DFT results

HSE06 run on monoclinic calcium zinc germanide CaZn₂Ge₂ [C2/m] finished: average DOS within approximately ±0.2 eV of the Fermi level = 0.104 states/eV per atom
SCAN run on Y2PdGe [Amm2] finished: average DOS within approximately ±0.2 eV of the Fermi level = 0.493 states/eV per atom, Fermi-surface average of v_F = 3.616 10⁵ m/s
SCAN run on trigonal intermetallic NiCu₂ [P3̄m1], +1.5% [112̄0] uniaxial strain finished: average DOS within approximately ±0.2 eV of the Fermi level = 0.573 states/eV per atom, Fermi-surface average of v_F = 4.959 10⁵ m/s
AM05 run on SrSbAs [P3m1] finished: average DOS within approximately ±0.2 eV of the Fermi level = 0.224 states/eV per atom
r2SCAN+rVV10 run on SnPbGe2 [Pmc21], -1.6% biaxial strain in the (001) plane finished: average DOS within approximately ±0.2 eV of the Fermi level = 0.076 states/eV per atom, total energy per atom referenced to zero strain = 5.788 meV per atom, average in-plane normal stress (+ tensile, − compressive) = -1.969 GPa
PBEsol run on tetragonal intermetallic CaMgLaAg [P4mm] finished: average DOS within approximately ±0.2 eV of the Fermi level = 0.832 states/eV per atom, ħω_p (directional average) = 3.499 eV, ab-plane unscreened plasma frequency = 3.963 eV, c-axis Drude plasma frequency = 2.306 eV, ρ × λ (directional average) = 16.66 10⁻¹⁶ Ω m², (ρλ)_ab = 12.84 10⁻¹⁶ Ω m²
vdW-DF-cx run on tetragonal strontium chromium tungsten oxide Sr₂CrWO₆ [I4/m] finished: average DOS within approximately ±0.2 eV of the Fermi level = 0.146 states/eV per atom, spin polarisation of the electronic states near the Fermi level = -100 %, largest single-site spin moment (m_max) = 2.176 Bohr magnetons
mTASK run on tetragonal intermetallic MgAgCu₂ [I4̄m2] finished: average DOS within approximately ±0.2 eV of the Fermi level = 0.260 states/eV per atom, Fermi-surface average of v_F = 12.98 10⁵ m/s
PBEsol+SOC run on tetragonal intermetallic Sc₃CoIn₂ [P4/mmm], +2.4% biaxial strain in (110), no Poisson relaxation finished: average DOS within approximately ±0.2 eV of the Fermi level = 0.566 states/eV per atom, largest single-site spin moment (m_max) = 0.853 Bohr magnetons, maximum absolute local orbital moment = 0.042 Bohr magnetons
LDA run on hexagonal zinc selenide ZnSe [P6₃/mmc] finished: average DOS within approximately ±0.2 eV of the Fermi level = 0.167 states/eV per atom, Fermi-surface average of v_F = 3.842 10⁵ m/s, energy difference ΔE with respect to the zincblende phase = 283.1 meV per atom
HSEsol+SOC run on monoclinic intermetallic Ca₂AuCu₃ [Cm], cell parameters taken from Ca₂AuZn₃ finished: average DOS within approximately ±0.2 eV of the Fermi level = 0.339 states/eV per atom
r2SCAN+D3(BJ) run on orthorhombic intermetallic TaGa [Cmcm] finished: average DOS within approximately ±0.2 eV of the Fermi level = 0.211 states/eV per atom, Fermi-surface average of v_F = 5.139 10⁵ m/s, ħω_p (directional average) = 3.448 eV, ρ × λ (directional average) = 26.51 10⁻¹⁶ Ω m²
AM05 run on hexagonal tantalum titanium molybdenum phosphide Ta₂Ti₂MoP₅ [P6̄m2] finished: average DOS within approximately ±0.2 eV of the Fermi level = 0.742 states/eV per atom, spin polarisation of the electronic states near the Fermi level = -6.70 %, largest single-site spin moment (m_max) = 0.078 Bohr magnetons
r2SCAN run on Au2SbTe [Amm2] finished: average DOS within approximately ±0.2 eV of the Fermi level = 0.425 states/eV per atom, Fermi-surface average of v_F = 7.498 10⁵ m/s, ħω_p (directional average) = 5.605 eV, ρ × λ (directional average) = 14.43 10⁻¹⁶ Ω m²
HSE06 run on tetragonal RuIrGeSi [P4mm] finished: average DOS within approximately ±0.2 eV of the Fermi level = 0.326 states/eV per atom, Fermi-surface average of v_F = 6.889 10⁵ m/s
r2SCAN+rVV10 run on tetragonal rhodium copper germanide Rh₂CuGe [P4/mmm] finished: average DOS within approximately ±0.2 eV of the Fermi level = 0.622 states/eV per atom, Fermi-surface average of v_F = 2.952 10⁵ m/s
r2SCAN run on orthorhombic chromium indium boride Cr₂InB₂ [Cmmm], +1.5% [010] uniaxial strain finished: average DOS within approximately ±0.2 eV of the Fermi level = 0.698 states/eV per atom, total energy per atom referenced to zero strain = 1.299 meV per atom, uniaxial stress (tension positive) = 2.566 GPa
r2SCAN run on tetragonal intermetallic MgNi₂In [P4/mmm] finished: average DOS within approximately ±0.2 eV of the Fermi level = 0.591 states/eV per atom, Fermi-surface average of v_F = 4.934 10⁵ m/s, ħω_p (directional average) = 6.096 eV, ab-plane unscreened plasma frequency = 5.873 eV, c-axis Drude plasma frequency = 6.521 eV, ρ × λ (directional average) = 8.168 10⁻¹⁶ Ω m²
PBEsol run on tetragonal intermetallic Pt₂CoIn [P4/mmm], cell parameters taken from Pt₂AuIn finished: average DOS within approximately ±0.2 eV of the Fermi level = 1.281 states/eV per atom, Fermi-surface average of v_F = 1.964 10⁵ m/s, spin polarisation of the electronic states near the Fermi level = -80.71 %, largest single-site spin moment (m_max) = 1.782 Bohr magnetons
r2SCAN run on tetragonal intermetallic BaZn₂GaSn [I4mm] finished: average DOS within approximately ±0.2 eV of the Fermi level = 0.323 states/eV per atom, ħω_p (directional average) = 4.590 eV, ab-plane unscreened plasma frequency = 4.783 eV, c-axis Drude plasma frequency = 4.177 eV, ρ × λ (directional average) = 18.48 10⁻¹⁶ Ω m², (ρλ)_ab = 18.20 10⁻¹⁶ Ω m²
LAK run on Mo7Ir [Pm-3], on the lattice of Ta7Ir (remark: doubtful) finished: average DOS within approximately ±0.2 eV of the Fermi level = 0.848 states/eV per atom
r2SCAN run on orthorhombic intermetallic HfNi₅ [Cmmm], +3% (100) biaxial strain (remark: doubtful: the average over energy may be far from the value at the Fermi level itself, and can even change the other way) finished: average DOS within approximately ±0.2 eV of the Fermi level = 1.012 states/eV per atom
MS0 run on W3Al2 [P4/mbm], on the lattice of Ta3Al2 finished: average DOS within approximately ±0.2 eV of the Fermi level = 0.769 states/eV per atom
HSE06 run on tetragonal GdTaSbO [P4/nmm] finished: average DOS within approximately ±0.2 eV of the Fermi level = 0.360 states/eV per atom, spin polarisation of the electronic states near the Fermi level = 63.56 %, largest single-site spin moment (m_max) = 6.876 Bohr magnetons
PBEsol run on monoclinic RbK₃N₄F₂ [Cm], P = 5 GPa finished: average DOS within approximately ±0.2 eV of the Fermi level = 0.394 states/eV per atom
r2SCAN run on tetragonal intermetallic Pt₂CoAl₃ [P4/mmm], -1.5% [110] uniaxial strain finished: average DOS within approximately ±0.2 eV of the Fermi level = 0.401 states/eV per atom, total energy per atom referenced to zero strain = 1.528 meV per atom, uniaxial stress (tension positive) = -2.723 GPa
HLE17 run on Ti3CuAl2 [P2/m] finished: average DOS within approximately ±0.2 eV of the Fermi level = 1.095 states/eV per atom
HSE06 run on rhombohedral In₄NP₃ [R3m], +2% (0001) biaxial strain (remark: doubtful: the average over energy may be far from the value at the Fermi level itself, and can even change the other way) finished: average DOS within approximately ±0.2 eV of the Fermi level = 0.030 states/eV per atom
PBEsol+SOC run on YAg2Si2 [I4/mmm] finished: average DOS within approximately ±0.2 eV of the Fermi level = 0.212 states/eV per atom
r2SCAN run on rhombohedral intermetallic AgAl₄ [R3̄m] finished: average DOS within approximately ±0.2 eV of the Fermi level = 0.324 states/eV per atom
r2SCAN-L run on Zr5Al [Cmmm] finished: average DOS within approximately ±0.2 eV of the Fermi level = 1.099 states/eV per atom
r2SCAN run on FeSi-type PtAl, +1.2% [111] uniaxial strain finished: average DOS within approximately ±0.2 eV of the Fermi level = 0.194 states/eV per atom, total energy per atom referenced to zero strain = 1.394 meV per atom, uniaxial stress (tension positive) = 2.521 GPa